DFT results

B3LYP-D4/C-PCM with no outer waters run on Co(C2H3N3)2(H2O)4²⁺ (aq), octahedral, quartet, ligand bound by 2 ring N, protonated at ring N ×2; ligand, in any protonation state: 1,2,4-triazole finished: shortest bond length from Co to the ligand's ring N = 2.093 Å, longest bond length from Co to the ligand's ring N = 2.101 Å, shortest bond length from Co to water = 2.136 Å, longest bond length from Co to water = 2.188 Å